Simulation summary

| Crystal | Space group | Case | Theory | Remark | Result |
|---|---|---|---|---|---|
| CaH<sub>2</sub>P<sub>2</sub>O<sub>7</sub> (calcium acid pyrophosphate) | C2/c | electrons in the conduction band | HSE06+SOC | - | Seebeck coefficient at 900 K (doping 1e+18 per cm³) -554 μV/K; Seebeck coefficient at 900 K (doping 1e+19 per cm³) -357 μV/K; Seebeck coefficient at 900 K (doping 1e+20 per cm³) -173 μV/K |
| YNbPd2Sn2 | Pmn21 | holes | r2SCAN+SOC | The undoped crystal's own electrons and holes change the coefficient by 10 μV/K or more up to 10¹⁹ per cm³ at 600 K and up to 10²⁰ at 900 K, and the second set's often at heavier doping and lower temperature too. Those values, of which some even have their sign reversed, hang on the gap, and on giving electrons and holes the same relaxation time. HSE06 gives these bands a gap of 0.54 eV | Seebeck coefficient at 900 K (doping 1e+18 per cm³) -70 μV/K; Seebeck coefficient at 900 K (doping 1e+19 per cm³) 7 μV/K; Seebeck coefficient at 900 K (doping 1e+20 per cm³) 288 μV/K; Seebeck coefficient at 900 K (doping 1e+21 per cm³) 169 μV/K |